LDA on r²SCAN+rVV10 geometries gives a shorted capacitor of polar (Pca21) Hf0.5Zr0.5O2 (111) between Rh(111) electrodes (6 cation planes thick, ordered alloy, fcc Rh strained to fit the film, abrupt single-domain model, polarization counted from cubic fluorite, with 1/2 H added for each outermost cation at its top interface, polarized away from the top interface) (remark: not checked against measurements) an electric field across the film thickness (negative when opposing the polarisation) of 0.1 MV/cm. rev-vdW-DF2 gives the band of the O-H stretch of hydrogen-bonded OH bonded to two Hf (the lower in wavenumber of 2 such; one mode per cell) at the reacting site after the step O-H* + MoOCl4 → O-MoOCl3* + HCl on HfO2(-111) (monoclinic, hydroxylated, terminal OH 2.3/nm², bridging OH 2.3/nm²) (simulation cell of 1.3 nm²) (remark: other bonds also changed, which the equation doesn't show; the product may have lower forms) an average interatomic distance in the bonds that stretch of 0.994 Å. RPBE gives Al5 cluster adsorbed on clean RuAl(110) (lowest total energy among the structures sampled, no cluster-surface reaction) (remark: the same calculation in r2SCAN+rVV10 missed its lab check; a larger cell may hold a lower, longer shape) a −E_form per atom of the adsorbed cluster, relative to isolated adatoms (positive = stable) of 0.00 eV, a detachment energy of one atom to an isolated adatom of 0.09 eV, a per-atom energy with the bulk metal as zero of -0.61 eV, an E_b/n relative to isolated gas-phase atoms (positive = bound) of 3.77 eV and a binding energy relative to separate adsorbed clusters of 3 and 2 atoms (positive if bound) of -0.13 eV. PBEsol predicts that the band of the symmetric Si-O stretch of OH bonded to Si (one mode per cell) at the reacting site after the step O-H* + SiMe3Cl → O-SiMe3* + HCl on OH-terminated amorphous SiO2 (4.1 OH nm⁻²) (simulation cell of 1.5 nm²) (remark: not checked against measurements; one small patch, and a learned potential made the glass; the product may have lower forms; rough, from few k-points) has an IR band intensity per simulation cell (sum over both field directions parallel to the surface) of 44 km/mol. PBEsol gives Ta at the coincidence interface of Rh(111) with Si-terminated 3C-SiC(111) (one solute atom per 0.75 nm², matched at 4:3 surface cells, rotated by 30°, SiC strained by 0.7% and 0.7%) (remark: not checked against measurements; an idealized interface, with no sites tried inside the SiC) a segregation energy at the most stable site, relative to a substitutional site in bulk Rh (negative = favorable segregation) of -0.13 eV. transition-state theory with Eckart tunneling on PBE0-D3(BJ)//ωB97X-D3(BJ) gives the gas-phase reaction In(CH3O)2(CH3) + CH3OH → In(CH3O)3 + CH4 (remark: the same calculation in ωB97M-V missed its lab check on rates) a log10 of the bimolecular rate constant in cm³/(molecule·s) at 100 °C (high-pressure limit) of -23.5, a log10 of the bimolecular rate constant in cm³/(molecule·s) at 200 °C (high-pressure limit) of -21.8, a log10 of the bimolecular rate constant in cm³/(molecule·s) at 300 °C (high-pressure limit) of -20.5 and a log10 of the bimolecular rate constant in cm³/(molecule·s) at 400 °C (high-pressure limit) of -19.6. TASK on r²SCAN+rVV10 geometries predicts that (111)-oriented polar orthorhombic ZrO2 (space group Pca2_1) between short-circuited (0001)-oriented ruthenium electrodes (6 cation planes thick, hcp Ru strained to fit the film, abrupt single-domain model, polarization counted from cubic fluorite, with 1/2 O removed for each outermost cation at its top interface, polarized toward the top interface) (remark: the same calculation in HSE06 missed its lab check) has an electron Schottky barrier height with polarization pointing away from the interface of 1.88 eV, an n-type SBH (polarization into the interface) of 1.74 eV, a φ_Bp at the interface where P points from the electrode into the film of 3.21 eV and a p-type SBH (polarization into the interface) of 3.36 eV. PBEsol on r²SCAN geometries gives the model's 5 O atoms bonded to two Zr in the amorphous ZrO2 in a stack of amorphous ZrO2 between Pt(111) electrodes (remark: atoms' shifts narrowly missed their lab check; one small model of the interface; the shift's zero is unsure by a few tenths of an eV) an average O 1s binding energy shift without final-state screening, with zero at the mean line in amorphous ZrO2 at a distance of 3 to 5.5 Å from the metal of -0.55 eV, a lowest oxygen 1s core-level binding-energy shift (initial state) from the average over the amorphous ZrO2 region 3 to 5.5 Å from the metal of -0.86 eV and a maximum initial-state O 1s core-level shift relative to the mean line in amorphous ZrO2 3 to 5.5 Å from the metal of -0.33 eV. r²SCAN with HSE06 band edges gives an As_i center in ordered Ga0.25Al0.75P in P-43m (alloy with ordered site occupancies) (remark: a charge may not be stable; a lower state may be missing; the guest may have taken a host atom's site; an unsure finite-size correction) a (4+/+) CTL above the VBM of 0.11 eV and a (4+/+) CTL below the CBM of 2.20 eV. PBEsol gives H diffusion along the Σ7 (321)[-111] symmetric tilt grain boundary in fcc Ir (remark: the same calculation in r2SCAN missed its lab check) an activation energy for diffusion along [-111] (including any defect formation energy) of 0.25 eV, an activation energy for diffusion along [1-45] (including any defect formation energy) of 0.43 eV, an activation energy in the easiest direction minus the bulk value of -0.18 eV and an activation enthalpy of s·δ·D_gb relative to volume diffusion, lowest-energy direction of -0.89 eV. RPBE//rev-vdW-DF2 predicts that RuCl2(CO)3 on Zn-precovered Ru(0001) (15.7 Zn/nm²) (A = 1.59 nm²) (remark: the same calculation in rev-vdW-DF2 missed its lab check on clean surfaces; it may split as it lands; an adsorbed state may be short-lived; the clean surface's cell may differ in width) has a change in E_ads with respect to the pristine surface (positive = less strongly bound) of 1.93 eV. PBEsol gives substitutional Mn on Si sites at the (101) twin boundary in C54 TiSi2 (solute coverage 1.24 nm⁻², axes a < b < c) (remark: not checked against measurements) a ΔE_seg, most stable site, referenced to the like site in bulk TiSi2 (negative for binding) of -0.79 eV.